Calculated properties

CH<sub>3</sub>-functionalized α-cristobalite SiO<sub>2</sub>(101) with 4.9 Si–CH<sub>3</sub> sites/nm², F atom (in C4F6; bonded to C; F-C 1.37 Å; one of 3 alike) of reacted hexafluorobutadiene (turned into C5H3F6 (with CH3 from the slab, on Si)), θ = 0.61 nm⁻² by r²SCAN ΔSCF on r²SCAN+rVV10 geometries (remark: not checked against measurements; other products may be lower) -> core-level F 1s binding-energy shift (relative to F bonded to C in gaseous C4F6, 1.31 Å from its heavy neighbour) -2.74 eV, initial-state part of the F 1s shift (relative to F bonded to C in gaseous C4F6, 1.31 Å from its heavy neighbour) -1.87 eV, final-state (screening) part of the F 1s shift (relative to F bonded to C in gaseous C4F6, 1.31 Å from its heavy neighbour) -0.87 eV
bare m-HfO<sub>2</sub>(001) surface, F atom (in F5W; bonded to W; one of 2 alike) of reacted WF6 (split into F5OW (with O from the slab, on Hf) and F (on Hf)), θ = 0.95 nm⁻² by r²SCAN ΔSCF on r²SCAN+rVV10 geometries (remark: not checked against measurements; the surface is metastable, as it has a lower form; other products may be lower; less sure, as electrons probably drifted into a level that the hole pulls down) -> core-level F 1s binding-energy shift (relative to F bonded to W in gaseous WF6) -1.11 eV, final-state (screening) part of the F 1s shift (relative to F bonded to W in gaseous WF6) -1.28 eV
amorphous Al2O3 with 7.2 OH per nm², F atom (bonded to C, and to Al of the surface) of intact adsorbed CH3F, coverage 0.90 per nm² by HSE06 ΔSCF on r²SCAN+rVV10 geometries (remark: not checked against measurements; one small patch, and a learned potential made the glass; the surface is metastable, as it has a lower form) -> core-level F 1s binding-energy shift (relative to F bonded to C in gaseous CH3F) 0.42 eV
c-elemental silicon, interstitial fluorine atom paired with an interstitial oxygen atom, charge -1, atom: F with 1 Si at 1.84 Å and 1 O at 2.38 Å, part of the defect by PBEsol ΔSCF on r²SCAN geometries (remark: such values missed their lab check, which had only other elements; one k-point can split like atoms by about 0.3 eV) -> core-level F 1s binding-energy shift (relative to interstitial F at charge +1) -4.06 eV
InGaZnO4 (space group P2/m), interstitial F, Ga and Zn ordered in rows, charge -1, atom: F with 1 Ga at 1.96 Å, 2 Zn at 2.02 Å and 6 O at 2.35 to 2.43 Å, part of the defect by HSE06 ΔSCF on r²SCAN geometries (remark: such values missed their lab check, which had only other elements) -> core-level F 1s binding-energy shift (relative to F on O's site at charge +1) -2.40 eV
bare Ru(0001), F atom (in F5W; bonded to W) of the adsorbed product of the step WF6 → WF5* + F*, coverage 0.99 per nm² by r²SCAN ΔSCF on r²SCAN+rVV10 geometries (remark: not checked against measurements; the product may have lower forms) -> core-level F 1s binding-energy shift (relative to F bonded to W in gaseous WF6, after adding the adsorbate-free surface's work function) -4.04 eV, initial-state part of the F 1s shift (relative to F bonded to W in gaseous WF6, after adding the adsorbate-free surface's work function) -1.40 eV, final-state (screening) part of the F 1s shift (relative to F bonded to W in gaseous WF6, after adding the adsorbate-free surface's work function) -2.64 eV
β-Si<sub>3</sub>N<sub>4</sub> (0001) surface without adsorbates, F atom (in F4W; bonded to W; one of 3 alike) of reacted WF6 (split into F4W (on N and Si) and 2 × F (on Si)), θ = 0.67 nm⁻² by r²SCAN ΔSCF on r²SCAN+rVV10 geometries (remark: not checked against measurements; the surface is metastable, as it has a lower form; other products may be lower; less sure, as electrons probably drifted into a level that the hole pulls down) -> core-level F 1s binding-energy shift (relative to F bonded to W in gaseous WF6) -1.16 eV, final-state (screening) part of the F 1s shift (relative to F bonded to W in gaseous WF6) -1.59 eV